trigonal TiNbCAs (P-3m1, No. 164), neutral C-on-As antisite defect, 32-atom cell | PBEsol | density of states N(E) averaged over approximately EF ± 0.4 eV: 0.332 states/eV per atom
tetragonal IrAl5 (I4/mcm, No. 140), neutral H interstitial, 24-atom cell | HSE06 | density of states N(E) averaged over approximately EF ± 0.4 eV: 0.192 states/eV per atom
tetragonal CuCd6InO8 (P-42m, No. 111), neutral O vacancy (next to 3 Cd and 1 Cu), 32-atom cell | PBEsol | density of states N(E) averaged over approximately EF ± 0.4 eV: 0.269 states/eV per atom | spin polarization near the Fermi level: -18.56 % | total spin moment per cell: 0.303 μ_B | maximum local spin moment: 0.244 μ_B
Ag7Al3 (P-1), Sn substituting for Al (next to 12 Ag), 1 in 9 | LDA (remark: doubtful) | density of states N(E) averaged over approximately EF ± 0.4 eV: 0.269 states/eV per atom
monoclinic GaBPSb (Cm, No. 8), Si at the Sb position (site 3 of 3), 1 in 6 | r2SCAN+SOC | density of states N(E) averaged over approximately EF ± 0.4 eV: 0.076 states/eV per atom
monoclinic Al6As5Se (C2/m, No. 12) | SOGGA | density of states N(E) averaged over approximately EF ± 0.4 eV: 0.283 states/eV per atom
tetragonal VNbO4 (I-4m2, No. 119) | optB88-vdW | density of states N(E) averaged over approximately EF ± 0.4 eV: 0.529 states/eV per atom | spin polarization near the Fermi level: 89.36 % | maximum local spin moment: 1.697 μ_B
Mg9Si5 (P63/m), Li substituting for Mg (4-fold site), 1 in 18 | PBEsol | density of states N(E) averaged over approximately EF ± 0.4 eV: 0.210 states/eV per atom
Sr3Pd4Sb4 (Immm), neutral Sr interstitial, 33-atom cell | HISS | density of states N(E) averaged over approximately EF ± 0.4 eV: 0.337 states/eV per atom
orthorhombic Zr2Sn (Pnma, No. 62), neutral Sn-on-Zr antisite defect (site 2 of 2), 24-atom cell | PBEsol | density of states N(E) averaged over approximately EF ± 0.4 eV: 0.776 states/eV per atom
TiPt3Si3Ge (Pm) | HSE06 | density of states N(E) averaged over approximately EF ± 0.4 eV: 0.365 states/eV per atom
hexagonal NbMo3S2Se6 (P-6m2, No. 187), Te at the Se position (site 3 of 3), 1 in 18 | rVV10 | density of states N(E) averaged over approximately EF ± 0.4 eV: 0.217 states/eV per atom
triclinic Pd13Si2 (P-1, No. 2), As at the Si position, 1 in 4 | r²SCAN | density of states N(E) averaged over approximately EF ± 0.4 eV: 0.779 states/eV per atom
monoclinic MoNbAs3 (C2/m, No. 12), neutral Mo-on-Nb antisite defect, 30-atom cell | HSE06 | density of states N(E) averaged over approximately EF ± 0.4 eV: 0.357 states/eV per atom
orthorhombic ZrCo6Ge6 (Immm, No. 71) | r²SCAN | density of states N(E) averaged over approximately EF ± 0.4 eV: 0.599 states/eV per atom
tetragonal Ti4MoIr3 (I4/mmm, No. 139), neutral Ir-on-Mo antisite defect, 32-atom cell | r²SCAN | density of states N(E) averaged over approximately EF ± 0.4 eV: 0.810 states/eV per atom
tetragonal Ir4Ni5 (I4/mmm, No. 139) | HSE06 | density of states N(E) averaged over approximately EF ± 0.4 eV: 0.894 states/eV per atom
trigonal ZrTa2Pt2Se10 (P-3m1, No. 164), neutral Se vacancy (site 5 of 5), 45-atom cell | r2SCAN+D3(BJ) | density of states N(E) averaged over approximately EF ± 0.4 eV: 0.324 states/eV per atom
tetragonal Ba2As (I4/mmm, No. 139) | PBEsol | density of states N(E) averaged over approximately EF ± 0.4 eV: 0.645 states/eV per atom
tetragonal Sr2ScPd7P3 (I-4m2, No. 119) | HSE06 | density of states N(E) averaged over approximately EF ± 0.4 eV: 0.315 states/eV per atom
trigonal LuPdSn (P31m, No. 157), Hf at the Lu position, 1 in 9 | HSE06 | density of states N(E) averaged over approximately EF ± 0.4 eV: 0.281 states/eV per atom
rocksalt cadmium oxide | WC | density of states N(E) averaged over approximately EF ± 0.4 eV: 0.312 states/eV per atom
trigonal Pt5Cu7 (P3m1, No. 156) | PBEsol | density of states N(E) averaged over approximately EF ± 0.4 eV: 0.532 states/eV per atom | Hill shear modulus: 81.66 GPa | polycrystalline Young's modulus (Hill): 217.7 GPa | elastic tensor component C11: 381.4 GPa | elastic tensor component C12: 155.9 GPa | elastic tensor component C13: 141.0 GPa
monoclinic La3Ag5Zn6 (C2/m, No. 12), neutral Zn vacancy (8-fold site), 28-atom cell | HSE06 | density of states N(E) averaged over approximately EF ± 0.4 eV: 0.511 states/eV per atom